## Y3Ni2Au [P4/mmm]
r2SCAN meta-GGA results
lowest optical phonon at the zone centre (negative if imaginary): 49.65 cm⁻¹

## Ti2Mg [Cmcm], on the lattice of Ti2In
HISS+SOC results
calculated band gap: 0.00 eV

## BaSrCu2As2 [P-3m1]
r2SCAN+SOC results
volume: 23.7 Å³/atom

## Pd2Ag2Al [Fmmm]
r2SCAN meta-GGA results
density of states within about 0.4 eV of the Fermi level: 0.264 states/eV per atom